| Compound | System | Functional | sum of the sphere-projected local magnetic moments on the CuCl at 16.71 fs [μ_B] | sum of the sphere-projected local magnetic moments on the CuCl at 34.89 fs [μ_B] | sum of the sphere-projected local magnetic moments on the CuCl at 54.19 fs [μ_B] | sum of the sphere-projected local magnetic moments on the CuCl at 80.81 fs [μ_B] | sum of the sphere-projected local magnetic moments on the CuCl at 107.09 fs [μ_B] | sum of the sphere-projected local magnetic moments on the CuCl at 142.27 fs [μ_B] |
|---|---|---|---|---|---|---|---|---|
| initially clean Cu(100) with 1.0 Cl atoms added per nm² | recoil ejection of CuCl from the surface, kick along the outward normal to the group CuCl as a whole with ligands that it shared with its neighbours, which has 8 Cu-Cu and 3 Cl-Cu bonds to the surface and whose Cu lies 1.67 Å below the highest atom, 1.01 nm² cell at 0 K, one trajectory after a recoil of 5.193 eV | r²SCAN molecular dynamics | 0.00 | 0.00 | 0.00 | 0.00 | 0.00 | 0.00 |